{"formula": "CrKO₈S₂", "sg": "P-3", "xc": "DD-r2SCANH", "calculated energy gap [eV]": 7.38}
{"formula": "Cu₂GeS₃TeZn", "sg": "Aem2", "xc": "GGA-PBEsol", "calculated energy gap [eV]": 0.00}
{"formula": "Co₁₁NiRu₂Zn₂", "sg": "I4/mmm", "case": "+1% (001) biaxial strain", "xc": "SOGGA11", "calculated energy gap [eV]": 0.00}
{"formula": "C₄H₁₂Br₄FeP", "sg": "F-43m", "xc": "HSE06+D3", "remark": "doubtful: the step to a band edge, which was taken from another method's bands, may not hold here", "calculated energy gap [eV]": 3.19}